Relaxed structures from a DFT study of C on Si's site near the interface of SiO2 on 4H-SiC(1-100)

They can include metastable forms and reference structures, such as a clean host or a free molecule. Learned potentials proposed many of the starting structures, and made any amorphous part.

A periodic cell (C81H4O69Si111, charge +1, net moment 1 μB), relaxed in r2SCAN:
265
Lattice="12.3112 0 0 0 10.0772 0 -0.1149 0.7693 25.09" pbc="T T T"
Si 7.622 5.141 0.109
C 7.791 7.054 0.144
C 4.618 7.203 0.142
Si 4.524 5.286 0.152
C 1.489 7.193 0.236
H 3.035 10.042 0.174
Si 10.742 5.128 0.326
Si 1.478 5.3 0.302
C 10.739 7.026 0.337
C 6.081 4.585 1.02
Si 6.095 2.701 1.134
Si 3.025 2.794 1.103
C 9.145 4.543 1.107
Si 3.058 7.775 1.133
Si 6.16 7.788 1.064
Si 9.179 2.698 1.223
Si 12.292 2.658 1.155
C 12.296 4.548 1.167
C 3.035 4.688 1.175
Si 9.21 7.784 1.212
Si 12.286 7.782 1.189
C 3.043 9.641 1.197
C 6.173 9.664 1.158
C 9.191 9.66 1.177
C 12.23 9.651 1.19
Si 1.498 0.207 2.044
Si 4.59 0.214 2.025
C 1.528 2.099 2.025
C 4.549 2.112 1.997
Si 7.661 0.201 2.098
Si 10.723 0.198 2.101
C 7.631 2.094 2.071
C 10.739 2.09 2.072
C 6.151 7.124 2.848
Si 6.112 5.223 2.86
Si 9.172 5.215 2.903
Si 12.276 5.209 2.945
Si 3.042 5.258 2.941
C 3.052 7.147 2.916
C 9.202 7.114 2.936
C 12.277 7.11 2.937
Si 1.51 2.716 3.816
Si 4.567 2.718 3.797
Si 7.647 2.713 3.834
Si 10.736 2.711 3.839
C 1.507 4.606 3.838
C 4.585 4.609 3.797
C 7.64 4.602 3.796
C 10.719 4.6 3.811
Si 7.657 7.747 3.821
Si 10.744 7.744 3.844
Si 1.51 7.757 3.828
Si 4.597 7.762 3.789
C 1.496 9.645 3.822
C 4.593 9.65 3.805
C 7.666 9.631 3.85
C 10.731 9.63 3.855
Si 3.043 0.193 4.706
Si 6.118 0.196 4.718
Si 9.198 0.191 4.745
Si 12.275 0.194 4.731
C 3.04 2.09 4.702
C 6.107 2.089 4.696
C 9.195 2.087 4.723
C 12.277 2.091 4.713
Si 1.497 5.232 5.619
Si 4.583 5.233 5.585
Si 7.651 5.231 5.589
Si 10.726 5.231 5.6
C 1.503 7.128 5.607
C 4.592 7.13 5.572
C 7.661 7.124 5.59
C 10.736 7.122 5.609
Si 3.035 2.712 6.481
Si 6.116 2.71 6.471
Si 9.2 2.711 6.504
Si 12.268 2.713 6.494
C 3.045 4.603 6.498
C 6.112 4.598 6.471
C 9.194 4.601 6.488
C 12.258 4.602 6.5
Si 3.05 7.748 6.49
Si 9.199 7.75 6.5
Si 12.272 7.749 6.509
Si 6.123 7.751 6.482
C 3.04 9.637 6.485
C 6.124 9.639 6.487
C 9.204 9.638 6.512
C 12.272 9.637 6.503
C 4.58 2.084 7.341
C 1.488 2.086 7.369
C 7.655 2.086 7.367
C 10.741 2.093 7.408
Si 1.498 10.268 7.388
Si 4.581 10.265 7.369
Si 7.662 10.269 7.387
Si 10.742 10.271 7.41
Si 6.111 5.229 8.248
C 6.132 7.121 8.25
Si 3.042 5.227 8.294
Si 9.195 5.232 8.276
Si 12.249 5.23 8.291
C 3.05 7.122 8.276
C 9.2 7.125 8.273
C 12.263 7.123 8.29
Si 1.476 2.702 9.146
Si 4.583 2.709 9.101
Si 7.653 2.711 9.143
C 7.643 4.598 9.116
C 4.588 9.62 9.135
Si 10.741 2.716 9.205
C 1.475 4.592 9.162
C 4.596 4.598 9.184
C 10.714 4.607 9.224
Si 1.5 7.747 9.165
Si 4.609 7.736 9.157
Si 7.663 7.751 9.161
Si 10.722 7.751 9.192
C 1.491 9.634 9.166
C 7.67 9.637 9.159
C 10.746 9.64 9.188
C 3.042 2.053 9.934
C 6.1 2.074 9.984
C 9.185 2.082 10.045
Si 3.05 10.232 10.024
Si 6.119 10.266 10.019
C -0.026 2.099 10.13
Si -0.034 10.272 10.105
Si 9.207 10.275 10.067
Si 1.462 5.237 10.937
Si 7.631 5.236 10.87
C 1.501 7.128 10.942
C 4.649 7.116 10.945
C 7.668 7.134 10.94
Si 4.63 5.223 11.007
Si 10.703 5.255 11.038
C 10.704 7.148 10.995
Si 3.023 2.705 11.637
Si 6.055 2.68 11.742
Si 9.2 2.678 11.825
C 3.01 4.593 11.766
C 9.102 4.557 11.806
Si 3.09 7.704 11.788
Si -0.045 7.76 11.83
Si 6.163 7.797 11.845
C 3.065 9.575 11.804
C 6.127 9.673 11.789
C 6.193 4.553 11.893
Si 9.17 7.813 11.87
C -0.028 9.623 11.901
C 9.21 9.691 11.856
Si -0.029 2.752 11.956
C 12.243 4.646 11.956
C 4.504 2.097 12.62
C 1.605 2.05 12.679
C 7.588 2.108 12.674
Si 1.561 10.222 12.707
Si 4.578 10.28 12.678
Si 7.64 10.312 12.712
C 10.722 2.07 12.753
Si 10.753 10.269 12.826
O 8.686 4.929 13.18
O 3.235 6.939 13.246
O 12.206 7.099 13.332
Si 2.946 5.349 13.476
O 6.387 7.456 13.465
O 8.987 7.528 13.492
Si 7.14 4.454 13.574
Si 0.031 5.503 13.659
H 10.652 2.469 13.776
O 7.295 2.832 13.916
O 2.12 2.522 13.977
H 4.61 9.823 14.083
Si 3.762 2.804 14.155
O 1.521 5.247 14.23
O 1.739 9.709 14.229
O 7.612 9.667 14.216
O 3.989 4.438 14.331
Si 7.674 8.034 14.332
O 10.813 9.749 14.384
O 11.303 5.09 14.827
O 6.668 5.115 14.943
O 4.222 2.174 15.543
Si 1.815 9.011 15.682
O 2.909 7.799 15.764
O 7.713 7.677 15.906
Si 11.209 9.327 15.91
O 0.299 8.502 15.982
Si 11.119 4.662 16.385
O 10.867 3.063 16.458
Si 6.192 5.225 16.484
O 5.242 6.546 16.587
O 10.041 8.49 16.638
O 2.29 10.146 16.748
O 11.45 0.573 16.79
O 9.771 5.412 16.92
Si 4.083 7.629 16.89
Si 4.129 2.978 16.954
O 2.854 3.984 17.038
O 5.417 3.929 17.065
O 0.214 4.945 17.2
Si 8.579 8.128 17.232
O 4.656 9.156 17.164
Si 11.659 2.014 17.41
O 7.542 5.096 17.373
O 0.899 2.452 17.53
Si 1.413 3.973 17.772
Si 3.568 10.26 17.75
C 8.746 5.456 17.873
O 4.076 1.711 17.978
O 7.859 9.419 17.965
O 3.294 7.194 18.246
O 8.668 6.82 18.285
O 11.115 2.127 18.914
O 9.047 4.542 18.928
O 3.145 9.694 19.214
O 1.716 4.316 19.324
Si 8.058 10.236 19.403
O 7.943 1.863 19.538
Si 3.335 8.12 19.578
O 9.628 9.859 19.602
Si 8.572 3.383 20.058
O 4.82 7.917 20.171
O 11.725 8.26 20.349
O 7.033 9.447 20.448
Si 11.263 2.238 20.515
O 2.101 7.679 20.5
Si 10.685 9.456 20.745
Si 1.176 4.385 20.843
O 9.867 2.938 20.934
O 0.392 5.801 21.026
O 11.482 0.743 21.115
O 0.16 3.15 21.061
Si 0.617 7.404 21.062
Si 6.137 8.194 21.051
O 7.761 4.301 21.185
O 6.967 6.807 21.209
O 2.426 4.194 21.903
O 9.676 9.013 21.929
Si 7.805 5.693 22.045
O 9.261 6.441 22.299
O 5.547 8.434 22.541
O 0.594 7.916 22.59
Si 9.38 7.897 23.011
O 2.94 8.963 23.108
Si 2.73 4.527 23.456
O 7.335 5.465 23.618
Si 1.409 8.807 23.64
Si 4.479 8.962 23.605
O 4.08 5.44 23.732
O 0.776 10.321 23.691
O 4.927 10.537 23.762
O 7.636 0.895 23.857
O 10.489 0.873 23.892
O 1.445 5.436 23.893
O 8.024 8.262 23.899
H 10.691 5.495 24.002
O 10.616 8.15 24.054
O 2.851 3.283 24.544
Si 6.163 1.134 24.552
Si 11.98 1.053 24.557
Si 9.061 1.21 24.591
O 5.968 2.743 24.743
O -0.103 2.67 24.764
O 9.069 2.829 24.811

A periodic cell (C81H4O69Si111, charge +1, net moment 1 μB), relaxed in r2SCAN:
265
Lattice="12.3112 0 0 0 10.0772 0 -0.1149 0.7693 25.09" pbc="T T T"
Si 7.623 5.15 0.202
Si 4.526 5.272 0.171
C 7.759 7.058 0.19
C 1.487 7.184 0.222
C 4.601 7.186 0.158
H 3.033 10.035 0.16
Si 10.741 5.138 0.344
Si 1.48 5.293 0.3
C 10.734 7.03 0.349
Si 6.091 2.689 1.127
Si 12.294 2.656 1.149
Si 3.025 2.785 1.125
C 9.154 4.543 1.139
C 6.069 4.575 1.057
Si 3.05 7.769 1.124
Si 6.155 7.775 1.058
C 6.166 9.656 1.147
Si 9.184 2.698 1.221
C 12.299 4.543 1.164
C 3.031 4.679 1.18
Si 9.208 7.771 1.194
Si 12.279 7.77 1.168
C 3.042 9.638 1.185
C 12.235 9.646 1.182
C 9.193 9.66 1.167
Si 1.498 0.204 2.033
Si 4.589 0.211 2.012
C 1.524 2.097 2.028
C 4.549 2.107 2.002
Si 7.662 0.198 2.079
Si 10.724 0.196 2.087
C 7.63 2.092 2.059
C 10.743 2.089 2.067
Si 6.103 5.226 2.874
Si 9.177 5.223 2.916
Si 12.278 5.214 2.939
Si 3.039 5.263 2.941
C 6.143 7.126 2.851
C 9.201 7.121 2.938
C 12.278 7.115 2.928
C 3.046 7.151 2.911
Si 1.507 2.723 3.811
Si 4.566 2.725 3.793
Si 7.646 2.72 3.821
Si 10.738 2.719 3.828
C 1.505 4.613 3.836
C 4.577 4.615 3.803
C 7.639 4.609 3.799
C 10.725 4.607 3.813
Si 1.506 7.764 3.814
Si 4.594 7.769 3.777
Si 7.657 7.753 3.807
Si 10.743 7.75 3.828
C 7.664 9.639 3.837
C 10.732 9.638 3.844
C 1.495 9.651 3.812
C 4.59 9.656 3.795
Si 3.041 0.204 4.69
Si 6.117 0.207 4.698
Si 9.198 0.202 4.724
Si 12.276 0.205 4.714
C 3.038 2.1 4.696
C 6.106 2.1 4.687
C 9.195 2.099 4.711
C 12.277 2.102 4.708
Si 1.496 5.249 5.609
Si 4.578 5.25 5.579
Si 7.65 5.248 5.581
Si 10.73 5.248 5.591
C 1.501 7.144 5.598
C 4.587 7.146 5.565
C 7.659 7.14 5.583
C 10.738 7.139 5.6
Si 3.033 2.732 6.467
Si 6.114 2.73 6.454
Si 9.201 2.732 6.485
Si 12.269 2.733 6.481
C 3.041 4.622 6.492
C 6.109 4.618 6.461
C 9.196 4.621 6.478
C 12.26 4.622 6.495
Si 3.046 7.768 6.472
Si 6.122 7.772 6.463
Si 9.2 7.77 6.48
Si 12.272 7.769 6.493
C 3.037 9.657 6.47
C 6.121 9.659 6.471
C 9.205 9.658 6.495
C 12.274 9.657 6.49
C 4.577 2.108 7.326
C 7.654 2.11 7.348
Si 4.577 10.29 7.345
C 1.488 2.11 7.361
C 10.742 2.118 7.394
Si 1.499 10.292 7.368
Si 7.661 10.294 7.358
Si 10.744 10.297 7.386
Si 6.108 5.257 8.228
C 6.129 7.15 8.235
Si 3.04 5.256 8.278
Si 9.198 5.261 8.256
Si 12.252 5.259 8.277
C 3.046 7.15 8.262
C 9.201 7.155 8.259
C 12.264 7.152 8.28
Si 1.478 2.734 9.131
Si 4.579 2.741 9.078
Si 7.652 2.745 9.113
C 7.644 4.631 9.092
Si 1.5 7.779 9.147
Si 4.604 7.768 9.129
Si 7.662 7.786 9.131
C 4.582 9.652 9.114
C 7.668 9.671 9.132
Si 10.744 2.75 9.183
C 1.476 4.624 9.154
C 4.593 4.63 9.167
C 10.717 4.641 9.21
Si 10.723 7.786 9.17
C 1.494 9.666 9.151
C 10.751 9.675 9.167
C 3.043 2.088 9.927
C 6.098 2.112 9.955
C 9.185 2.12 10.016
Si 3.05 10.267 10.007
Si 6.115 10.306 9.977
Si 9.207 10.315 10.025
C -0.023 2.138 10.118
Si -0.028 10.31 10.077
Si 7.634 5.279 10.834
Si 1.467 5.277 10.921
C 1.502 7.168 10.931
C 4.64 7.155 10.919
C 7.664 7.177 10.916
Si 4.627 5.263 10.978
Si 10.706 5.3 11.014
C 10.704 7.193 10.983
Si 3.028 2.743 11.627
Si 6.054 2.723 11.705
C 6.123 9.723 11.745
Si 9.2 2.734 11.784
C 3.015 4.632 11.755
C 9.108 4.611 11.771
Si 3.091 7.745 11.772
Si -0.043 7.808 11.808
Si 6.15 7.849 11.79
Si 9.164 7.862 11.837
C 3.065 9.616 11.798
C 9.21 9.738 11.813
Si -0.022 2.796 11.94
C 6.192 4.598 11.854
C 12.244 4.694 11.945
C -0.02 9.671 11.877
C 4.513 2.144 12.61
C 7.594 2.171 12.619
Si 7.639 10.388 12.632
C 1.611 2.096 12.678
C 10.72 2.127 12.714
Si 1.564 10.269 12.699
Si 4.584 10.326 12.653
Si 10.753 10.331 12.757
O 8.687 4.986 13.151
O 3.243 6.978 13.232
O 12.211 7.155 13.32
O 6.346 7.535 13.423
Si 7.141 4.488 13.504
Si 2.956 5.388 13.455
O 8.953 7.603 13.472
Si 0.051 5.561 13.627
H 10.638 2.502 13.744
O 7.297 2.88 13.883
O 2.139 2.559 13.985
H 4.629 9.867 14.059
Si 3.781 2.846 14.152
O 1.529 5.29 14.216
Si 7.624 8.155 14.242
O 1.728 9.777 14.239
O 7.596 9.782 14.15
O 3.988 4.484 14.338
O 10.824 9.83 14.317
O 11.337 5.178 14.847
O 6.633 5.173 14.859
O 4.281 2.236 15.543
O 2.877 7.841 15.736
Si 1.805 9.081 15.689
O 7.614 7.89 15.837
Si 11.206 9.501 15.85
O 0.263 8.629 16.009
Si 11.271 4.787 16.404
Si 6.19 5.255 16.391
O 10.832 3.264 16.622
O 5.245 6.551 16.564
O 9.943 8.775 16.557
O 11.446 0.774 16.675
Si 4.059 7.631 16.848
O 2.327 10.173 16.786
Si 4.238 2.972 16.986
O 7.799 5.247 17.031
O 5.553 3.945 17.08
O 2.957 3.964 17.14
O 9.999 5.698 17.076
Si 8.458 8.504 17.088
O 4.681 9.127 17.136
O 0.364 5.045 17.194
C 8.782 5.974 17.365
Si 11.618 2.122 17.484
O 0.866 2.534 17.599
Si 1.494 4.007 17.834
Si 3.626 10.232 17.775
O 4.185 1.676 17.978
O 8.568 7.081 18.011
O 7.705 9.61 17.983
O 3.259 7.16 18.176
O 11.048 2.067 18.977
O 8.679 3.807 19.156
O 3.235 9.614 19.23
O 1.742 4.311 19.393
Si 3.3 8.011 19.56
O 9.579 9.577 19.56
Si 7.992 9.978 19.589
O 7.799 1.456 20.073
O 4.734 7.651 20.196
O 11.631 7.989 20.343
O 2.015 7.578 20.406
Si 8.516 2.921 20.487
O 7.03 8.989 20.462
Si 11.295 2.024 20.581
Si 10.668 9.247 20.715
Si 1.181 4.263 20.913
O 11.597 10.553 20.971
O 0.188 2.99 21.056
O 0.383 5.661 21.138
Si 0.586 7.267 21.084
Si 6.048 7.845 21.106
O 9.899 2.49 21.238
O 6.813 6.424 21.265
O 7.854 4.012 21.547
O 9.652 8.954 21.934
O 2.437 4.081 21.952
Si 7.796 5.512 22.191
O 9.184 6.401 22.314
O 0.608 7.897 22.56
O 5.482 8.221 22.562
Si 9.333 7.857 23.044
O 2.94 8.944 23.093
Si 2.747 4.486 23.491
Si 1.407 8.79 23.627
Si 4.475 8.892 23.609
O 0.773 10.305 23.672
O 4.996 10.45 23.7
O 7.652 0.9 23.844
O 4.096 5.403 23.751
O 7.335 5.396 23.75
O 10.501 0.863 23.879
O 1.465 5.413 23.894
O 7.97 8.222 23.895
H 10.67 5.486 24.024
O 10.608 8.105 24.03
Si 6.172 1.106 24.536
Si 11.988 1.042 24.553
Si 9.076 1.211 24.585
O 2.858 3.248 24.573
O 5.946 2.714 24.738
O -0.092 2.662 24.758
O 9.085 2.832 24.807

A periodic cell (C81H4O69Si111, charge +2), relaxed in r2SCAN:
265
Lattice="12.3112 0 0 0 10.0772 0 -0.1149 0.7693 25.09" pbc="T T T"
Si 7.634 5.122 0.109
Si 4.534 5.275 0.145
C 7.798 7.037 0.136
C 4.627 7.191 0.128
C 1.497 7.183 0.221
H 3.046 10.036 0.163
Si 10.751 5.119 0.316
Si 1.488 5.292 0.294
C 10.744 7.018 0.32
C 6.091 4.574 1.017
Si 6.103 2.689 1.125
Si 12.301 2.651 1.146
Si 3.035 2.785 1.105
C 9.158 4.535 1.107
Si 3.065 7.769 1.12
Si 6.163 7.779 1.058
C 6.183 9.654 1.148
Si 9.189 2.688 1.216
C -0.005 4.542 1.161
C 3.045 4.68 1.172
Si 9.216 7.778 1.205
Si 12.295 7.776 1.176
C 3.053 9.635 1.186
C 12.24 9.645 1.179
C 9.201 9.652 1.166
Si 1.507 0.201 2.034
Si 4.599 0.208 2.016
C 1.536 2.094 2.023
C 4.56 2.104 1.996
Si 7.669 0.195 2.088
Si 10.733 0.192 2.091
C 7.64 2.087 2.064
C 10.75 2.084 2.066
C 6.159 7.118 2.842
Si 6.12 5.217 2.853
Si 9.182 5.209 2.897
Si 12.285 5.205 2.936
Si 3.052 5.254 2.934
C 3.061 7.143 2.907
C 9.212 7.108 2.929
C 12.285 7.106 2.927
Si 1.518 2.712 3.81
Si 4.577 2.714 3.792
Si 7.656 2.709 3.826
Si 10.745 2.707 3.831
C 1.516 4.603 3.834
C 4.595 4.606 3.795
C 7.65 4.598 3.792
C 10.73 4.596 3.809
Si 7.664 7.744 3.816
Si 10.754 7.742 3.838
Si 1.519 7.755 3.82
Si 4.604 7.759 3.783
C 1.506 9.641 3.814
C 4.604 9.646 3.798
C 7.676 9.628 3.842
C 10.741 9.626 3.848
Si 3.052 0.191 4.699
Si 6.127 0.194 4.711
Si 9.208 0.189 4.738
Si 12.285 0.192 4.723
C 3.05 2.087 4.699
C 6.117 2.087 4.693
C 9.205 2.085 4.718
C 12.287 2.088 4.709
Si 1.507 5.232 5.612
Si 4.592 5.233 5.579
Si 7.66 5.231 5.584
Si 10.736 5.23 5.594
C 1.513 7.127 5.601
C 4.601 7.13 5.568
C 7.671 7.123 5.586
C 10.746 7.121 5.605
Si 3.045 2.712 6.475
Si 6.125 2.711 6.465
Si 9.21 2.712 6.497
Si 12.278 2.713 6.487
C 3.055 4.603 6.497
C 6.122 4.599 6.471
C 9.204 4.601 6.486
C 12.27 4.602 6.498
Si -0.03 7.749 6.504
Si 3.059 7.749 6.485
Si 6.132 7.753 6.478
Si 9.208 7.751 6.496
C -0.028 9.637 6.497
C 3.051 9.637 6.478
C 6.135 9.639 6.482
C 9.215 9.638 6.506
C 4.59 2.086 7.34
C 1.5 2.087 7.366
C 7.665 2.088 7.363
C 10.752 2.094 7.403
Si 1.508 10.269 7.382
Si 4.59 10.267 7.364
Si 7.672 10.272 7.381
Si 10.753 10.273 7.404
Si 6.121 5.233 8.246
C 6.143 7.125 8.248
Si 3.052 5.231 8.291
Si 9.205 5.237 8.272
Si 12.261 5.234 8.286
C -0.038 7.125 8.287
C 3.06 7.125 8.274
C 9.21 7.128 8.27
Si 1.487 2.706 9.14
Si 4.592 2.715 9.097
Si 7.663 2.717 9.135
C 7.654 4.603 9.12
C 4.599 9.625 9.13
Si 10.754 2.72 9.195
C 1.486 4.595 9.164
C 4.608 4.602 9.187
C 10.726 4.61 9.222
Si 1.509 7.749 9.163
Si 4.618 7.74 9.154
Si 7.673 7.757 9.159
Si 10.731 7.755 9.19
C 1.505 9.636 9.16
C 7.681 9.643 9.153
C 10.759 9.643 9.182
C 3.052 2.056 9.936
C 6.112 2.083 9.985
C 9.197 2.086 10.035
Si 3.061 10.236 10.023
Si 6.128 10.273 10.013
C -0.013 2.102 10.126
Si -0.02 10.273 10.099
Si 9.219 10.279 10.059
Si 1.474 5.242 10.938
Si 7.642 5.25 10.871
C 1.51 7.132 10.942
C 4.658 7.123 10.944
C 7.677 7.144 10.94
Si 4.639 5.232 11.011
Si 10.716 5.263 11.03
C 10.71 7.153 10.996
Si 3.034 2.709 11.638
Si 6.063 2.694 11.74
Si 9.214 2.69 11.805
C 3.02 4.596 11.773
C 9.115 4.566 11.804
Si 3.098 7.709 11.789
Si -0.038 7.763 11.829
Si 6.171 7.806 11.845
C 3.078 9.581 11.802
C 6.138 9.683 11.78
C 9.226 9.699 11.846
Si -0.018 2.756 11.946
C 6.209 4.566 11.91
Si 9.174 7.823 11.879
C -0.012 9.626 11.891
C 12.252 4.649 11.961
C 4.516 2.105 12.623
C 1.619 2.048 12.691
C 7.603 2.121 12.667
C 10.732 2.079 12.737
Si 1.571 10.214 12.718
Si 4.591 10.286 12.678
Si 7.654 10.326 12.694
Si 10.771 10.282 12.81
O 8.721 4.933 13.183
O 3.24 6.941 13.244
O 12.204 7.098 13.331
Si 2.956 5.353 13.483
O 6.385 7.465 13.464
O 8.976 7.552 13.501
Si 7.177 4.462 13.586
Si 0.04 5.508 13.662
H 10.662 2.465 13.764
O 7.334 2.833 13.91
O 2.13 2.526 13.982
H 4.625 9.827 14.082
Si 3.774 2.81 14.161
O 1.527 5.245 14.238
O 1.759 9.675 14.23
O 7.613 9.706 14.196
O 4.004 4.445 14.344
Si 7.659 8.074 14.343
O 10.877 9.803 14.365
O 11.313 5.102 14.859
O 6.787 5.079 15.016
O 4.234 2.164 15.54
Si 1.815 8.952 15.677
O 2.915 7.737 15.755
O 7.631 7.775 15.914
O 0.29 8.444 15.948
Si 11.218 9.32 15.887
O 10.963 2.979 16.427
Si 11.213 4.566 16.375
Si 6.202 5.172 16.512
O 9.954 8.594 16.528
O 5.248 6.463 16.625
O 2.301 10.076 16.752
O 11.56 10.59 16.819
Si 4.078 7.563 16.895
Si 4.168 2.916 16.976
O 9.73 5.166 16.995
O 5.49 3.844 17.081
O 2.924 3.96 17.101
O 0.256 4.898 17.22
Si 8.484 8.358 17.233
O 4.665 9.078 17.169
Si 11.744 1.948 17.43
O 7.564 5.087 17.523
O 0.973 2.415 17.555
Si 1.472 3.936 17.816
C 8.77 4.779 17.781
O 7.804 9.786 17.808
Si 3.58 10.184 17.756
O 4.103 1.635 17.973
O 3.264 7.124 18.23
O 8.508 7.341 18.433
O 9.047 4.054 18.807
O 11.163 2.116 18.916
O 3.154 9.619 19.218
O 1.719 4.287 19.366
Si 7.992 10.183 19.381
Si 3.297 8.036 19.575
O 9.577 9.858 19.589
O 7.816 1.771 19.704
Si 8.541 3.151 20.209
O 4.761 7.782 20.193
O 11.646 8.141 20.339
O 6.981 9.324 20.368
Si 11.308 2.129 20.524
O 2.033 7.61 20.459
Si 10.638 9.376 20.696
Si 1.168 4.329 20.884
O 9.886 2.76 20.996
Si 6.105 8.095 21.019
O 11.532 10.692 21.05
O 0.172 3.071 21.09
O 0.359 5.729 21.075
Si 0.566 7.339 21.062
O 7.839 4.264 21.177
O 6.924 6.707 21.223
O 2.432 4.147 21.92
O 9.639 9.006 21.915
Si 7.822 5.66 22.055
O 9.263 6.43 22.292
O 5.551 8.405 22.514
O 0.58 7.903 22.575
Si 9.368 7.889 22.998
O 2.946 8.936 23.087
Si 2.744 4.504 23.464
O 7.365 5.415 23.625
Si 1.412 8.791 23.615
Si 4.488 8.94 23.578
O 4.095 5.418 23.73
O 0.787 10.309 23.678
O 4.941 10.514 23.745
O 7.647 0.889 23.845
O 10.501 0.869 23.877
O 1.461 5.42 23.89
O 8.016 8.244 23.894
H 10.698 5.481 23.993
O 10.605 8.148 24.043
Si 11.994 1.044 24.543
Si 6.17 1.119 24.537
Si 9.074 1.203 24.578
O 2.863 3.263 24.552
O 5.972 2.728 24.736
O -0.09 2.662 24.756
O 9.08 2.823 24.803
